Simulation summary

La₃In₅O₁₂ (lanthanum indium oxide) (Ia3̄d, no. 230), neutral Vac_O center, O-rich by r2SCAN -> E_form 3.70 eV
CuAl2-type AgIn₂ by r2SCAN -> D_calc 8.33 g cm⁻³, energy above the lowest-energy combination of other phases 19 meV/atom, cohesive energy (E_coh) 2.60 eV atom⁻¹, N(EF) 0.38 per eV per atom
Al1 Ca1 Li2 Lu1 Mg1 N4 (Pc, no. 7) by r2SCAN -> magnetization M 0.00 μB/atom
Lu₃Cu₃Sb₄ (lutetium copper antimonide) (I4̄3d, no. 220) by r2SCAN+rVV10 -> magnetization M 0.00 μB/atom
B31 Mn1 N32 (P4̄3m, no. 215) by r2SCAN -> D_calc 3.60 g cm⁻³, energy above the lowest-energy combination of other phases 140 meV/atom, cohesive energy (E_coh) 6.66 eV atom⁻¹
La₂Ni₂S (lanthanum nickel sulfide) (R3̄m, no. 166) by PBEsol -> B0 88 GPa
La2 O1 Te2 (Ibam, no. 72) by PBEsol -> magnetization M 0.00 μB/atom
NbVO₅ (niobium vanadium oxide) (P4/n, no. 85) by r2SCAN+rVV10 -> formation energy -2.74 eV atom⁻¹
intermetallic Ru₃Al (P6₃/mmc, no. 194), (0001) face by r2SCAN -> surface energy 1.99 J m⁻²
La7Ta6Te7 (P4/mmm) by a learned potential, on a structure that the potential relaxed and DFT didn't -> volume after relaxation with a machine-learning interatomic potential instead of DFT 28.14 Å³ per atom, formation energy from a machine-learning potential on its own relaxed structure without DFT relaxation -1.043 eV atom⁻¹, energy relative to competing phases from a machine-learning potential, on a geometry optimized with the potential but not with DFT 199 meV/atom
NiHf3S6 (P21/m), interstitial H by the study of a defect (r2SCAN, against HSE06's band edges) -> E_f(defect) at EF = (EV + EC)/2 for the most favorable chemical potentials 1.36 eV
Ca3Zn2As2Se2 (R-3m) by HSE06 -> computed bandgap 1.67 eV